Simulation summary

compound; space group; system; method; remark; result
hydroxylated α-Al2O3(0001) surface with 15.3 bridging OH groups per nm²; -; band of the Si-N stretch of N bonded to two C and Si (one mode per cell) at the reacting site before the step O-H* + O-SiMe2(NMe2)* → (O)2SiMe2* + HNMe2 (earlier: SiMe2(NMe2)2 binds at O-H and loses NMe2 as HNMe2), 1.4 nm² cell; r2SCAN+rVV10; "such values missed their lab check in r2SCAN+rVV10; less sure, as it couples to atoms that were held"; harmonic wavenumber 618 1/cm
unsupported (001) nanosheet comprising 6 cationic layers of orthorhombic Pca21-ZrO2; -; polar axis c, 1×2 cell, with 2 × (OH⁻ added on the positive face and H⁺ added on the negative face), doped with 1 Ce for Zr per 53 Å² cell, dopants in the outermost cation layer at the polarization's negative face; r2SCAN+rVV10; this method missed its lab check; Ce segregation energy relative to the film centre, negative when favourable -0.688 eV per Ce
nitrogen transfer from CH3N* to the Sc/Si-terminated ScSi(010) surface (c < a < b axis convention) to give CH3* and N*; -; -; RPBE//rev-vdW-DF2; not checked against measurements; energy of reaction with all species adsorbed separately -0.52 eV
fluorinated monoclinic HfO2(-111) with 18.3 F per nm², after 4.6 exchanges per nm² of O for 2 F; -; one impact of a neutral 50 eV Ar atom, incident along the normal, on a line that passes 0.85 Å from F 2.1 Å below the top and 1.61 Å from Hf 2.9 Å below the top, slab at 0 K; PBEsol on r2SCAN geometries; "not checked against measurements; one trajectory, not a mean; too near zero to tell its sign"; residual energy change ΔE (relaxed slab and departed species at rest minus unperturbed slab and free projectile) 0.51 eV
gas-phase abstraction Ni(EtCp)2 + CH3 → Ni(cyclo[C(CHCH3)CHCHCHCH])(EtCp) + CH4; -; -; ωB97M-V//ωB97X-D3(BJ); spin-contaminated; "Eckart tunnelling factor κ at 100 °C for the highest TS 3.8; Eckart tunnelling factor κ at 200 °C for the highest TS 2.2; Eckart tunnelling factor κ at 300 °C for the highest TS 1.7; Eckart tunnelling factor κ at 400 °C for the highest TS 1.5"
the reaction Hf(MeCp)(CH3)* → Hf(MeCp)* + CH3* on Hf/N-terminated HfN(100); -; -; rev-vdW-DF2; this method missed its lab check; activation energy from the adsorbed reactant 1.27 eV
ZrCp(NMe2)3 adsorbed on hydroxylated rutile SnO2(110), with 4.7 terminal OH and 4.7 bridging OH per nm²; -; coverage 0.78 per nm², intact; r2SCAN+rVV10; "the gap nearly closes, so it's sensitive to the cell and method; at best metastable, as a reacted form is lower in r2SCAN+rVV10"; "deformation energy of the surface 0.13 eV; adsorbate strain energy (distortion/interaction analysis) 0.09 eV; interaction energy between the deformed adsorbate and the deformed surface -1.17 eV; ΔEc,nl on adsorption (nonlocal dispersion term) -0.68 eV"
single H adatom on clean RuO2(110); -; -; transition-state theory on rev-vdW-DF2; the same calculation in r2SCAN+rVV10 missed its lab check on barriers; "hop frequency per pathway in the second easiest direction at 25 °C 9.3e-22 s⁻¹; hop frequency per pathway in the second easiest direction at 100 °C 6.9e-15 s⁻¹; hop frequency per pathway in the second easiest direction at 250 °C 4.9e-07 s⁻¹; hop frequency per pathway in the second easiest direction at 400 °C 0.011 s⁻¹"
[V(H2O)6]³⁺ + C2H3O2⁻ ⇌ [V(C2H4O2)(OH)(H2O)4]²⁺ + H2O in water; -; ligand, in any protonation state: acetate; PBE0-D3(BJ)/SMD//B3LYP-D4 with 12 explicit outer waters; "the same calculation in ωB97M-V/SMD missed its lab check; the method's mean absolute error on like measurements is 3.3 log units"; log10 of the association constant at 25 °C 3.1
amorphous In-Ga oxide (In:Ga = 1:2); -; "O atom (bonded to 3 Ga; 2.62 Å from the defect) at an O vacancy holding one H (charge -1; as H on metal; the missing O was bonded to 1 In and 2 Ga; nearest metals Ga at 1.6 Å, In at 1.7 Å, Ga at 2.1 Å, Ga at 3.2 Å and Ga at 3.8 Å)"; LAK on r2SCAN geometries; "such values missed their lab check; a learned potential made the glass; metals trap two of the electrons, and in HSE06 such forms are almost never as stable as charge +1"; electric quadrupole coupling constant C_Q of the O-17 nucleus 4.21 MHz
TiC; Fm-3m; vacancy-mediated beryllium diffusion, on Ti's site, paired with a vacancy of Ti; RPBE on r2SCAN geometries; not checked against measurements; solute–vacancy binding energy (positive = attractive) 0.94 eV
NbSi2; P6222; suspended 0.59 nm diameter [2-1-10]-oriented nanowire, 9 atoms per repeat, as Nb3Si6; r2SCAN; "partly reconstructed from the ideal cut; magnetic here, unlike the bulk, perhaps spuriously"; "average change in bond distances from the unrelaxed bulk cut to the optimized geometry -0.7 %; maximum wire width measured from nucleus to nucleus 5.4 angstrom"
diffusion of Ru along the coincidence interface between Rh(111) and N-terminated TiN(111); -; matched at 16:13 surface cells, rotated by 13.9°, TiN strained by -0.4% and -0.4%; r2SCAN; "this method missed its lab check; an idealized interface"; "Ru_Rh–V_Rh pair migration barrier along [-101] 1.98 eV; Ru_Rh–V_Rh pair migration barrier along [1-21] 1.98 eV"
a-In-Zn-O (cation ratio In:Zn = 1:5); -; "Zn atom (bonded to 4 O; 3.59 Å from the defect) at interstitial H (charge +1; as a hydroxyl; nearest metals Zn at 2.4 Å, Zn at 2.5 Å, Zn at 2.5 Å, Zn at 2.6 Å and Zn at 2.6 Å)"; LAK on r2SCAN geometries; "such values missed their lab check; a learned potential made the glass; includes a lasting rearrangement of the glass"; ⁶⁷Zn quadrupolar coupling constant C_Q 12.6 MHz
gaseous BMe2(Me-amd); -; name: (N,N'-dimethylacetamidinato)dimethylborane; B2GP-PLYP-D3(BJ)//ωB97X-D3(BJ); not checked against measurements; "IP_vert 8.10 eV; AIE 7.74 eV"
Si(111), with one Cl on each top Si atom; -; one impact of a neutral 25 eV Ar atom, incident along the normal, aimed at a point 0.1 Å from the highest Si atom, on a line that passes 0.10 Å from Cl 2.1 Å above the top and 0.10 Å from Si at the top, slab at 0 K, depths below the host's highest atom, negative above it; r2SCAN molecular dynamics; one trajectory, not a mean; "E_kin of the slab at 1.2 fs 0.00 eV; E_kin of the slab at 7.1 fs 0.00 eV; E_kin of the slab at 13 fs 0.01 eV; E_kin of the slab at 19.3 fs 0.61 eV; E_kin of the slab at 24.1 fs 4.54 eV; E_kin of the slab at 39.1 fs 19.24 eV"
a single Mo adatom on one layer of pseudomorphic Ir on Cu(111); -; -; r2SCAN+rVV10; "not checked against measurements; the added element's arrangement is assumed"; adatom–surface atom exchange barrier, Eex 0.705 eV
a-In-Zn-O (cation ratio In:Zn = 1:3); -; "Zn atom (bonded to 4 O; 3.95 Å from the defect) at an O vacancy (charge +2; the missing O was bonded to 1 In and 3 Zn; nearest metals Zn at 2.2 Å, Zn at 2.2 Å, In at 2.6 Å, Zn at 2.6 Å and Zn at 3.5 Å)"; r2SCAN; "such values missed their lab check; a learned potential made the glass; the sign means little, as η is near 1"; "⁶⁷Zn quadrupolar coupling constant C_Q 28.4 MHz; EFG asymmetry parameter η 0.96"
one Si atom on free-standing graphene with a single C vacancy whose 3 rim atoms are replaced by N; -; at the transition state for passing through; r2SCAN+rVV10; -; "largest harmonic wavenumber from the guest-only partial Hessian (sheet frozen) 842 1/cm; frozen-sheet ν̃_harm of the 2nd highest guest mode 840 1/cm; guest-only harmonic frequency, 3rd highest mode (sheet fixed, imaginary shown negative) -116 1/cm"
bare MgO(100) slab; -; one impact of a neutral 25 eV Ar atom, incident along the normal, aimed at a point 0.1 Å from the middle of the widest gap between the top atoms, on a line that passes 1.40 Å from O at the top and 1.45 Å from Mg at the top, slab at 0 K; r2SCAN molecular dynamics; "the total energy wasn't well conserved; one trajectory, not a mean"; "final Ek(remaining atoms) at t = 236 fs 5.77 eV; increase in potential energy at the end of the 236 fs run 5.48 eV; cumulative energy removed by heat-bath damping at the end of the run (t = 236 fs) 4.03 eV"
ordered Hf0.5Zr0.5O2; Pc; complex of tungsten replacing hafnium and nitrogen replacing oxygen, polar orthorhombic phase, Hf and Zr in alternate (001) planes, charge 0, spin 1/2, on the O site with 2 Hf and 1 Zr at a mean 2.11 Å, about C1 symmetry, nucleus: O with 1 W at 2.01 Å, 1 Hf at 2.05 Å and 1 Zr at 2.19 Å, 2.01 Å from the atom with the most spin; HSE06; the sign means little, as η is near 1; "¹⁷O quadrupolar coupling constant CQ -2.50 MHz; EFG asymmetry parameter η 0.92"
amorphous InGaZnO_x (In/Ga/Zn molar ratio 1/4/1); -; "O atom (bonded to 1 Ga and 2 Zn; 3.75 Å from the defect) at an O vacancy (charge +2; the missing O was bonded to 2 Ga and 1 Zn; nearest metals Zn at 2.0 Å, Ga at 2.4 Å, Ga at 3.0 Å, Zn at 3.5 Å and In at 3.6 Å)"; LAK on r2SCAN geometries; "such values missed their lab check; a learned potential made the glass"; electric quadrupole coupling constant C_Q of the O-17 nucleus 4.32 MHz
β-Ga2O3; C2/m; lead replacing gallium, octahedral Ga site, charge +1, no free-carrier scattering, 1e20 defects/cm³, averaged over directions; PBEsol (partly with r2SCAN force constants) + T-matrix and Boltzmann transport; "the same calculation in r2SCAN missed its lab check on dopants that give free carriers; the defect's scattering is probably a little low"; "phonon thermal conductivity at 300 K with mean free paths limited to 20 nm by boundary scattering 5.01 W/(m·K); phonon thermal conductivity at 300 K with mean free paths limited to 100 nm by boundary scattering 7.42 W/(m·K); phonon thermal conductivity at 300 K with mean free paths limited to 1000 nm by boundary scattering 10.6 W/(m·K)"
Y,H-codoped polar orthorhombic ZrO2 (Pca2₁) with Y on 3.12% of cation sites and H on 1.56% of anion sites; -; stress-free, one quasi-random Zr31YO63H cell, lowest unconstrained path found for polarization reversal in 32 formula units; LDA; "not checked against measurements; its saddle is one of uniform reversal"; polarization switching barrier 33.2 meV per formula unit
rhombohedral AlLaO3; R-3c; complex of a hydrogen interstitial defect and strontium replacing lanthanum, in its lowest form at each charge; HSEsol; "rough, as the host's stress is far from linear; depends on the cell's size; not checked against measurements"; "Ω_rel at q = 0 2.8 Å³; formation energy sensitivity to equibiaxial tensile strain in the (001) plane for the defect with charge 0, ∂E_form/∂ε 107 meV/%; strain derivative of the defect formation energy for uniaxial stress along [100] (tensile strain positive), charge state 0, minimum over defect orientations 11 meV/%; dE_f/dε for uniaxial stress ∥ [100] (ε > 0 in tension, q = 0, max. over orientations) 34 meV/%"
organosilicate glass (SiCOH) with one methyl group to three Si (modelled as Si30C10O55H30); -; reaction Si-CH3 + CH3OH → Si-OCH3 + CH4 of one molecule with one Si-CH3 bond, mean over 3 typical bonds; rev-vdW-DF2 on r2SCAN+rVV10 geometries; "the same calculation in r2SCAN+rVV10 missed its lab check on reaction energies; the glass is a bond-switching model"; reaction energy (relative to the gas-phase molecule and pristine glass, by-product in the gas phase, negative if exothermic) -1.16 eV
wurtzite GaN; P63mc; In on Ga's site next to Li on Ga's site, charge 0, spin 1, about C1 symmetry, nucleus: In with 4 N at 2.09 to 2.12 Å, part of the defect, 3.81 Å from the atom with the most spin; HSE06; the isotropic part lacks core polarization; "Fermi contact hyperfine parameter a of ¹¹⁵In -14.4 MHz; axial hyperfine parameter b for indium-115 (with A∥ = a + 2b) 1.90 MHz"
near-interface oxygen vacancy in the a-Al2O3/SnO(001) stack; -; 6.1 Å into the amorphous Al2O3 from interface 2, at a site bonded to 3 Al; HSE06+D3(BJ); "one site in one model; one charge is only metastable; not converged with the cell's size; this method missed its lab check; includes rebonding"; total mass-weighted displacement, +1/0 6.4 amu^½ Å
slab model of the monoclinic ZrO2 (001) surface (P21/c, free-standing, 6 cation layers); -; 2×1 cell, bare, doped with 2 Lu for Zr and 1 O vacancy per 54 Å² cell, dopants in the middle layers; one-shot HSE06 on r2SCAN+rVV10 orbitals and geometries; "not checked against measurements; the doped film is only metastable; the k-mesh can miss a band edge; 4f levels left out"; "surface ionization potential on the side where the vacuum level lies higher 8.91 eV; E_vac − E_VBM at the surface with the lower E_vac 8.82 eV; electron affinity of the surface with the higher vacuum level 3.64 eV; electron affinity χ at the face with the lower vacuum level 3.55 eV; theoretical band gap (counting any surface states) 5.3 eV"
one Cd atom on suspended single-layer 1T-PtSe2 with a closest-spaced pair of V_Se, one per face; -; where it lands, in a periodic sheet of 46 atoms; HSE06+rVV10 on r2SCAN+rVV10 geometries; -; "top filled electronic level, measured from the vacuum level on the side where the atom sits -5.26 eV; lowest unoccupied level relative to vacuum on the atom side -4.62 eV"
InGaZnO4 in a low-density amorphous state at 5.24 g/cm³; -; O atom (neighbours Ga at 1.89 Å (which has 4 O), In at 2.06 Å (4 O), In at 2.22 Å (6 O)), defect-free, quenched sample 1, 1 eV broadening, energy scale calibrated to ZnO's measured peak; r2SCAN with a full core hole; "not checked against measurements; a learned potential made the glass"; "O K-edge XAS peak cross-section (1st of 3 peaks) 1.07 Mb; σ_abs at O K-edge peak 2 of 3 0.68 Mb; σ_abs at the 3rd of 3 O K-edge peaks 0.68 Mb"
P42/nmc-phase ZrO2 whose cation sites are 6.25% Ga and whose O sites are 1.56% vacant, the vacancies compensating the dopant; -; clamped to the polar phase's (111) plane at +3% biaxial strain, in its own lowest orientation, one quasi-random Zr30Ga2O63 cell; HSE06 on r2SCAN+rVV10 geometries; "the same calculation in r2SCAN+rVV10 missed its lab check; the polar phase is strongly distorted; the tetragonal cell is distorted, and is tetragonal only on average"; energy relative to the polar orthorhombic Pca2_1 film -3.2 meV per formula unit